Computed values

formula; symmetry; functional; result
tetragonal K₂MgO₁₀P₂W; P4₁2₁2; DFT-r2SCAN; "distance between the nearest phosphorus and oxygen atoms 1.51 Å; distance between the nearest tungsten and oxygen atoms 1.76 Å; distance between the nearest magnesium and oxygen atoms 2.04 Å; distance between the nearest potassium and oxygen atoms 2.67 Å"
C13H13N3O6; P-1; r²SCAN+rVV10; "distance between the nearest hydrogen and nitrogen atoms 1.03 Å; distance between the nearest carbon and hydrogen atoms 1.08 Å; distance between the nearest carbon and oxygen atoms 1.22 Å; distance between the nearest oxygen and nitrogen atoms 1.22 Å; nearest-neighbour spacing d(C–C) 1.38 Å"